DFT results

Crystal  System  Theory  Remark  per-atom permeation barrier relative to gaseous N2 [eV]
an extra N atom in amorphous W4N  in one cell, at the highest saddle of the easiest endless path, with nearby atoms W 1.91, W 1.96, W 2.03, W 2.17 Å away, without zero-point energy  RPBE on rescaled r2SCAN geometries  not checked against measurements; the glass itself settled at a saddle, which makes this unsure; exchange with the host's own atoms wasn't searched, and may be easier; for H in metallic glasses such barriers are mostly above the measured ones; a learned potential made the glass  1.52